the study of adsorption in BEEF-vdW (on RPBE's structures) gives a (100) slab of Be1 Zn2 [P4/mmm, tetragonal] (slab: large) a Bayesian error estimate σ for the adsorption energy of chlorine (BEEF-vdW) of 0.13 eV, a BEEF-vdW ensemble spread in ΔE_ads(OH) of 0.24 eV and a Bayesian error estimate (BEEF-vdW) for the difference in chlorine and OH adsorption energies of 0.22 eV. the study of adsorption in BEEF-vdW (on RPBE's structures) gives a (001) slab of B6 Mg1 Ti2 [C2/m, monoclinic] (slab: large) a Bayesian error estimate σ for the adsorption energy of chlorine (BEEF-vdW) of 0.14 eV, a BEEF-vdW ensemble spread in ΔE_ads(OH) of 0.20 eV and a Bayesian error estimate (BEEF-vdW) for the difference in chlorine and OH adsorption energies of 0.12 eV. the study of adsorption in BEEF-vdW (on RPBE's structures) gives the (121) surface of TiCu4 [I4/m] (slab: large) a Bayesian error estimate σ for the adsorption energy of chlorine (BEEF-vdW) of 0.16 eV, a BEEF-vdW ensemble spread in ΔE_ads(OH) of 0.19 eV and a Bayesian error estimate (BEEF-vdW) for the difference in chlorine and OH adsorption energies of 0.08 eV.